compound & space group & functional & result \\
\hline
Pd$_6$MnNb & P4/mmm & r2SCAN & volume per atom 15.1 A^3/atom \\
(C$_2$H$_6$OS)(CH$_2$Cl$_2$) & P$\bar{1}$ & r²SCAN+rVV10 & ∂E$_g$/∂p -86.3 meV/GPa; calculated band gap volume deformation potential 0.84 eV; calculated dE_g^dir/d ln V 0.92 eV; bulk modulus 9.8 GPa \\
YTlCs$_2$F$_6$ & Fm$\bar{3}$m & r²SCAN shifted to the HSE06 gap & absorption threshold for vertical transitions at α = 10 μm⁻¹ 6.30 eV; direct absorption coefficient at 589 nm 0.00 per μm; theoretical maximum power conversion efficiency of a 0.5 μm thick solar cell from direct absorption 0.0 % \\
In$_3$Ru$_2$La$_2$ & P$\bar{1}$ & r2SCAN & average Bader charge of La 1.22 e; average Bader charge of Ru -1.03 e; average Bader charge of In -0.13 e \\